compound; case; method; remark; E_seg,min (from a bulk Mo substitutional site, negative if bound) [eV]
Bi at the Σ5 (001) twist grain boundary in bcc Mo; one solute atom per 0.99 nm²; GGA-PBEsol; the same calculation in r2SCAN missed its lab check; -1.24